First-principles data

Task: estimate the LAK on r2SCAN geometries result for an H atom (neighbours Ga at 1.74 Å (which has 3 O), Zn at 1.81 Å (3 O); nearest O at 2.72 and 2.82 Å) at an O vacancy holding one H (charge 0; as H on metal; the missing O was bonded to 2 Ga and 2 Zn; nearest metals Zn at 2.0 Å, Zn at 2.1 Å, Ga at 2.1 Å, Ga at 2.3 Å and Zn at 3.1 Å) in amorphous indium gallium zinc oxide with an atomic ratio of In:Ga:Zn = 1:3:6 (remark: not checked against measurements; a learned potential made the glass; this form is never the stable one in HSE06).
Answer: ¹H isotropic hyperfine coupling constant 49.6 MHz, principal value of A(¹H) with the smallest magnitude 45.1 MHz, principal hyperfine parameter A_ii of ¹H (second largest in magnitude) 46.0 MHz and ¹H hyperfine coupling tensor principal component (largest in magnitude) 57.7 MHz

Task: estimate the HSE06 ΔSCF on r2SCAN geometries result for Be_Al–S_N in AlN (charge 0, atom: Al with 3 N at 1.85 to 1.86 Å and 1 S at 2.24 Å, 2.2 Å from the defect) (remark: such values missed their lab check, which had only other elements).
Answer: Al 2p XPS chemical shift relative to the defect-free host 0.19 eV

Task: estimate the r2SCAN+rVV10 on rescaled rev-vdW-DF2 geometries result for Zr-doped Ru(101̄1) (one substitutional dopant, site 4.4 Å below the surface) (remark: the same calculation in rev-vdW-DF2 missed its lab check on pure metals).
Answer: substitutional formation energy E_form (Zr supplied by solid zirconium, Ru removed to solid ruthenium) -0.44 eV

Q: What does r²SCAN give for an O atom (bonded to 3 Ga at 1.82 to 2.01 Å) in amorphous indium gallium zinc oxide with an atomic ratio of In:Ga:Zn = 1:4:1 (quenched, defect-free, sample ID 6) (remark: such values missed their lab check; a learned potential made the glass)?
A: The ¹⁷O C_Q is 3.75 MHz and the electric-field-gradient (EFG) asymmetry η is 0.43.

Q: What does LAK on r2SCAN geometries give for a Ga atom (bonded to 4 O; 3.80 Å from the defect) at an O vacancy holding two H (charge +2; as one H on metal and a hydroxyl; the missing O was bonded to 3 Ga; nearest metals Ga at 1.9 Å, Ga at 2.0 Å, Ga at 2.1 Å, Zn at 3.0 Å and Ga at 3.1 Å) in amorphous Ga-Zn-O with Ga:Zn = 5:1 (remark: such values missed their lab check; a learned potential made the glass)?
A: The ⁷¹Ga quadrupolar coupling constant C_Q is 14.6 MHz.

Task: estimate the r2SCAN+rVV10 with HSE06 band edges result for B on Se's site in MgZnSe2 (P-4m2) (an ordered alloy).
Answer: zero-phonon line energy E_ZPL for capture of a hole by the defect with charge -1 1.47 eV, relaxation energy for hole capture in charge state -1 0.48 eV, ⟨ħω⟩ (h⁺ capture, initial q = -1) 34 meV, lower bound on the HR factor for hole capture at charge -1 14.1, classical barrier ΔE_b for non-radiative hole capture in the -1 charge state 0.50 eV and spectral width of the emission at T = 300 K (h⁺ capture, initial q = -1) 0.40 eV

Task: estimate the PBEsol (partly with r2SCAN force constants) + T-matrix and Boltzmann transport result for the point defect As_Zn in ZnTe (q = +1, no scattering by free electrons or holes) (remark: the same calculation in r2SCAN missed its lab check on dopants that give free carriers; the defect's scattering is probably a little low; from a small supercell, whose images affect the defect strongly).
Answer: defect density required to reduce the lattice thermal conductivity by 10% at 300 K 3.1e+18 per cm³ and defect density required to reduce the lattice thermal conductivity by 50% at 300 K 5.7e+19 per cm³

Q: What does PBEsol on r2SCAN+rVV10 geometries give for the short-circuited Ir/o-Hf₀.₅Zr₀.₅O₂/Ir heterostructure (polar Pca2_1 phase, all layers (111)-oriented) (6 cation planes thick, ordered alloy, fcc Ir strained to fit the film, abrupt single-domain model, polarization counted from cubic fluorite, with 1/2 H added for each outermost cation at its top interface, polarized away from the top interface) (remark: the same calculation in HSE06 missed its lab check)?
A: The E_C − E_F at the interface that the polarisation points away from is 1.87 eV, the n-type SBH (polarization into the interface) is 1.97 eV, the hole barrier Φ_h at the interface with negative bound polarization charge is 2.13 eV and the hole barrier height for polarization directed toward the interface is 2.04 eV.

Q: What does r2SCAN on HSE06 geometries give for Y_Zr–Hᵢ in ZrHfO₄ (Pc, monoclinic) (polar orthorhombic phase, Hf and Zr in alternate (001) planes, charge -1, spin 1/2, about C1 symmetry, nucleus: Zr with 7 O at 2.11 to 2.28 Å and 1 H at 2.50 Å, with the most spin) (remark: this charge is never the stable one)?
A: The spin density integrated over the atom's Voronoi cell is 0.337 electrons.

Task: estimate the HSE result for an O vacancy with added H near the interface of monoclinic HfO2(001) on amorphous SiO2 (5.9 Å into the monoclinic HfO2 from interface 1) (remark: one site in one model; not checked against measurements).
Answer: binding energy (positive if bound) relative to interstitial H 4.7 Å into the monoclinic HfO2 (Fermi level at mid-gap of monoclinic HfO2) 0.97 eV

Q: What does rev-vdW-DF2 give for the band of the bend of OH bonded to Hf and Mo (the higher in wavenumber of 2 such; one mode per cell) at the reacting site after the step O-MoF5* + H2O → O-MoF4(OH)* + HF (earlier: MoF6 binds at O-H and loses F as HF) on hydroxylated m-HfO₂(1̄11) surface (OH coverage: 2.3 nm⁻² terminal, 2.3 nm⁻² bridging) (1.3 nm² per periodic cell) (remark: not checked against measurements; other bonds also changed, which the equation doesn't show; the product may have lower forms)?
A: The out-of-plane IR intensity per cell is 26 km/mol.

Task: estimate the r2SCAN on HSE06 geometries result for Y_Al–Y_Al in alpha-Al₂O₃ (R3̄c, rhombohedral) (charge +2, spin 1, about C1 symmetry, nucleus: O with 3 Al at 1.89 to 2.01 Å and 1 Y at 2.52 Å, 7.33 Å from the atom with the most spin) (remark: in a test radical the isotropic part was over 25% off the all-electron value).
Answer: ¹⁷O isotropic hyperfine coupling constant -36.7 MHz and anisotropic part b of the ¹⁷O hyperfine interaction (A∥ = a_iso + 2b) -42.4 MHz

Task: estimate the HISS result for a Ga dangling bond back-bonded to three N atoms near the SiO₂/GaN(11̄00) interface (0.7 Å into the GaN from interface 2, total charge 0, reaction: Ga• + H2O → Ga-OH + H) (remark: one path at one site in one model; a doubtful saddle; no saddle lies above both ends; not checked against measurements).
Answer: saddle-point energy relative to the neutral dangling bond and H₂O at infinite separation 1.52 eV

Task: estimate the transition-state theory with Eckart tunneling on CCSD(T)//ωB97X-D3(BJ) result for the gas-phase formation of Nb(CH₃S)F₄ and HF from NbF₅ and CH₃SH by protonolysis (remark: the same calculation in ωB97M-V missed its lab check on rates; its basis overbinds saddles with such heavy atoms, so the barrier is probably too low).
Answer: log10 k at 100 °C (high-pressure limit, k in cm³ molecule⁻¹ s⁻¹) -19.3, log10 k at 200 °C (high-pressure limit, k in cm³ molecule⁻¹ s⁻¹) -18.2, log10 k at 300 °C (high-pressure limit, k in cm³ molecule⁻¹ s⁻¹) -17.4 and log10 k at 400 °C (high-pressure limit, k in cm³ molecule⁻¹ s⁻¹) -16.8

Q: What does ωB97M-V/SMD//B3LYP-D4 give for Ge–Ge scission by F⁻ in aqueous media (germanium modeled as the GeH₂(GeH₃)–GeH₃ cluster) (6 additional explicit water molecules, 1 M etchant, direct pathway without adduct formation) (remark: this method missed its lab check; ωB97M-V's barriers for Ge and SiGe are far above those from measured etch rates)?
A: The maximum Gibbs energy rise from the reactants or any minimum to a later transition state at 25 °C is 145.6 kJ/mol, the log10 of the per-bond transition state theory rate in s⁻¹ at 25 °C in 1 M etchant is -12.7 and the log_10 of the second-order transition-state theory rate constant per bond in M⁻¹ s⁻¹ (25 °C, dilute limit) is -12.7.

Task: estimate the rev-vdW-DF2 result for bond scission CH₃CH₂OH* → CH₃CH₂O* + H* on Mo(110) bearing 1.1 coadsorbed toluene per nm² (slab cell with a surface area of 1.75 nm²).
Answer: r(O···H) of the scissile bond in the transition structure 1.18 angstrom, magnitude of the TS imaginary frequency with the slab atoms held fixed 1118 cm⁻¹, transition-state net Bader charge of the adsorbate -0.39 e and zero-point energy correction to the forward activation energy -0.17 eV

Task: estimate the HSE result for the point defect Zr_Mg in MgO (charge 0, spin 1, about D4h symmetry, nucleus: O with 5 Mg at 1.98 to 2.12 Å and 1 Zr at 2.28 Å, 2.28 Å from the atom with the most spin, mean of 2 alike).
Answer: ¹⁷O HFC principal value A_ii (lowest in magnitude) -3.41 MHz, principal component of A(¹⁷O) with the second-largest magnitude -3.41 MHz, ¹⁷O A-tensor eigenvalue of largest magnitude 6.42 MHz and core-polarization contribution to the ¹⁷O isotropic hyperfine coupling constant 3.29 MHz

Task: estimate the r2SCAN with HSE06 band edges result for the point defect Pd_Al in luzonite AlGa₃As₄ (P4̄3m, cubic) (ordered alloy, under the most favorable growth conditions for the defect, Δμ_Pd = -0.75 eV and Δμ_Al = -1.11 eV relative to the elemental phases) (remark: the defect may not keep this charge in a larger cell; not checked against measurements).
Answer: defect formation energy of the +3 charge state for E_F at the valence band edge 2.40 eV

Q: What does PBEsol on HSE06 geometries give for Ti on Si's site next to interstitial O in 4H-SiC (P63mc) (4H polytype, charge +1, spin 1/2, on the quasi-cubic site of Si, about Cs symmetry, nucleus: Ti with 1 O at 1.93 Å and 5 C at 1.97 to 2.83 Å, part of the defect, 2.35 Å from the atom with the most spin) (remark: not checked against measurements)?
A: The ⁴⁷Ti quadrupolar coupling constant is 63.5 MHz.

Q: What does GGA-PBEsol give for Hf₀.₇₅Zr₀.₂₅O₂ (polar orthorhombic Pca2₁) doped with Sc on 12.5% of the cation sublattice and charge-balanced by vacancies on 3.12% of O sites (zero pressure, one Hf₂₁Zr₇Sc₄O₆₂ SQS) (remark: not checked against measurements)?
A: The lattice parameter a is 5.204 angstrom, the b lattice parameter is 5.030 angstrom and the cell parameter c is 5.070 angstrom.

Task: estimate the PBEsol ΔSCF on r2SCAN geometries result for an added F atom (bonded to 2 Hf at 2.13 Å and 1 Pt at 2.24 Å; 1.9 Å into the monoclinic HfO2(010) from the electrode's outer plane) at interstitial F (1.9 Å into the monoclinic HfO2(010) from the electrode's outer plane) in a stack of monoclinic HfO₂(010) sandwiched between Pt(111) electrodes (remark: atoms' shifts narrowly missed their lab check; one small model of the interface; the oxide's binding energies are probably too high).
Answer: F 1s BE (vs. E_F, calibrated to one measured line) 684.78 eV

Q: What does r2SCAN+rVV10 give for the etch step *YF2 + *O + HF(g) + H2O(g) → *YF2-F + *O-H + H2O(g) (HF splitting its H-F bond over YF2 and O, with H2O as the proton's relay) on fluorinated bixbyite Y₂O₃(111), with 9.3 F per nm² (initial-state d(Y–O) = 2.20, 2.22, 2.28, 2.33 Å, d(Y–F) = 2.29, 2.38 Å, 1.94 nm² surface cell) (remark: one edge is a state of the slab's back; the surface has many forms, and lower ones may exist)?
A: The pre-reaction highest occupied energy level of the slab with respect to vacuum is -5.62 eV, the energy of the lowest unoccupied state of the initial slab, referenced to vacuum is -2.05 eV, the vacuum-aligned highest occupied level of the product slab, free of gaseous products is -5.94 eV and the E_LUMO − E_vac of the slab (after the step, any gaseous product desorbed) is -2.38 eV.

Task: estimate the r2SCAN+rVV10 result for one Sr adatom on free-standing monolayer h-BN with a four-atom hole (one N and its three neighbours) whose 6 rim atoms each carry one H (remark: not checked against measurements).
Answer: energy barrier for passing through the monolayer from the landing site 1.44 eV

Task: estimate the transition-state theory with Eckart tunneling on r2SCAN-D4//ωB97X-D3(BJ) result for the gas-phase protolysis HfI4 + CH3CH(CH3)OH → Hf(CH3CH(CH3)O)I3 + HI (remark: the same calculation in ωB97M-V missed its lab check on rates).
Answer: log10 k at 100 °C (high-pressure limit, k in cm³ molecule⁻¹ s⁻¹) -13.5, log10 k at 200 °C (high-pressure limit, k in cm³ molecule⁻¹ s⁻¹) -13.8, log10 k at 300 °C (high-pressure limit, k in cm³ molecule⁻¹ s⁻¹) -13.9 and log10 k at 400 °C (high-pressure limit, k in cm³ molecule⁻¹ s⁻¹) -14.0